First-principles data

Compound & Symmetry & Case & Functional & Remark & Result \\
\hline
Ga3Zr8Si5Te8 & P-4m2 & - & DFT-PBEsol & - & calculated electronic band gap 0.00 eV \\
La$_{2}$Ir$_{3}$Ga & R$\bar{3}$m, #166 & - & DFT (r2SCAN) & - & net magnetic moment μ 0.00 μB/atom \\
monoclinic CoGe & C2/m, #12 & hydrogen interstitial (H$_{\mathrm{i}}$) & DFT (r2SCAN) & - & binding energy for single-H insertion -0.33 eV; excess volume of the cell with one added H atom over the pristine cell 2.8 Å^3; H-induced change in net cell magnetic moment (one atom added) 0.00 μ_B \\
KNiBO3 & P213 & (100) surface & r2SCAN+U & - & ionization potential 5.36 eV \\
KTlLa$_{4}$O$_{4}$Te$_{3}$ & Cmmm, #65 & - & DFT (r2SCAN) & - & Wulff-averaged surface energy 0.22 J/m^2; largest {hkl} Wulff area fraction 73 %; particle flatness (Wulff model) 7.02; elongation of the Wulff shape 1.06; nanoparticle formation energy (size 5 nm) -2.614 eV atom⁻¹ \\
Ti$_{6}$Sn$_{4}$W$_{3}$MoO$_{32}$ & P1, #1 & - & DFT (r2SCAN) & - & net magnetic moment μ 0.00 μB/atom \\
PdZn & Pnma, #62 & - & DFT (r2SCAN) & - & calculated electronic band gap 0.00 eV \\
Ag$_{9}$Te$_{4}$ & I4$_{1}$22, #98 & - & r2SCAN+rVV10 & - & E$_{f}$ 0.01 eV atom⁻¹ \\
Ba8ScHf3Ta4O24 & Pm-3m & compare: mixture & DFT (LDA) & - & DFT-LDA atomic volume 13.52 Å3/atom; E$_{f}$ (LDA) -3.512 eV atom⁻¹ \\
Mg$_{6}$SbAsN$_{2}$ & Pmma, #51 & - & a search for surface states (r2SCAN+rVV10) & may differ on a face or cut of like energy & calculated energy range of the band gap covered by surface states 0.37 eV; calculated extension of filled surface states into the gap from the valence band edge 0.04 eV; calculated intrusion of empty surface bands into the bulk gap 0.34 eV \\
MgSeO3·3H2O & P213 & - & DFT (r2SCAN) & - & D$_{calc}$ 2.53 g/cc; ΔE vs. competing phases 18 meV atom⁻¹; E$_{coh}$ 3.83 eV atom⁻¹ \\
Ti$_{6}$GaC$_{5}$Sb & P$\bar{6}$m2, #187 & - & DFT (r2SCAN) & - & net magnetic moment μ 0.00 μB/atom \\